Calculated properties

1. ruthenium monoaluminide (RuAl) (Pm-3m, #221), S bound to the Al vacancy: r2SCAN+rVV10 on rescaled r2SCAN geometries (remark: not checked against measurements; the lone vacancy reconstructs, with one Ru atom moved from its own site to a site of Al) log₁₀(N_vac/N_host) for a trapped S fraction of 0.5 at T = 100 °C -73.7, log₁₀(N_vac/N_host) for a trapped S fraction of 0.5 at T = 400 °C -40.8, log₁₀(N_vac/N_host) for a trapped S fraction of 0.5 at T = 800 °C -25.5